Simulation summary

r2SCAN meta-GGA gives RaTe2O5 (space group #19) a net magnetization of 0.00 μB/atom.

r2SCAN meta-GGA gives YCdTl2 (space group #225) a net magnetization of 0.00 μB/atom.